Calculated properties

Task: estimate the r²SCAN result for Ba6PdTi23O54 (Pm).
Answer: theoretical Eg 1.96 eV

Q: What does HSE06 with spin-orbit coupling give for tetragonal sodium silver tin telluride (NaAgSnTe2) (P4/nmm)?
A: The theoretical Eg is 0.76 eV.